DFT results

Task: estimate the DFT-r2SCAN result for Ta6VCr2Co3 (space group Immm) (remark: doubtful).
Answer: net spin moment 0.20 μB per atom

Q: What does HISS give for Pb$_5$SnTe$_6$ (space group C2/m, #12) (ε$_{biax}$ = +2.25% in the (100) plane)?
A: The calculated E$_g$^dir is 0.918 eV, the E$_{strained}$ − E$_{unstrained}$ is 6.955 meV atom⁻¹ and the average in-plane normal stress (+ tensile, − compressive) is 1.444 GPa.